DFT (LDA) gives the (100) surface of C15 TaV2 [Fd-3m] a specific surface energy of 3.21 J/m2.
DFT (r2SCAN) predicts that the (121) facet of NdNiO₃ [Pnma, #62] has a specific surface energy of 1.37 J/m2.